Computed values

1. tetragonal ordered MgSe₀.₅S₀.₅ [P4̄m2]: HSE06 calculated band gap 3.8 eV
2. monoclinic strontium manganese bromide Sr₂MnBr₆ [P2₁/c]: HSE06 calculated band gap 4.8 eV
3. CsLaGeI6 [P312]: HSE06 calculated band gap 3.6 eV
4. hexagonal WVSe₂S₂ [P6̄m2]: HSE06 calculated band gap 0.7 eV
5. monoclinic barium palladium antimonide Ba₂PdSb₂ [C2/m]: HSE06 calculated band gap 0.0 eV
6. triclinic lanthanum bismuth oxide La₄Bi₂O₉ [P1]: GW (G₀W₀@r2SCAN) calculated band gap 4.2 eV
7. MgCo2F6 [R3]: HSE06 calculated band gap 4.8 eV
8. monoclinic calcium niobium oxide Ca₂Nb₃O₈ [C2/m]: HSE06 calculated band gap 1.1 eV
9. rhombohedral Ba-Zr-Bi compound BaZrBi₂ [R3̄m]: HSE06 calculated band gap 0.0 eV
10. Y5NiRh4 [P4/mmm]: r2SCAN calculated band gap 0.0 eV
11. monoclinic Fe-Co-Pt compound FeCo₂Pt₈ [C2/m]: HSE06 calculated band gap 0.0 eV
12. monoclinic thallium plutonium hafnium selenide Tl₂Pu₂HfSe₆ [C2/m]: HSE06 calculated band gap 1.6 eV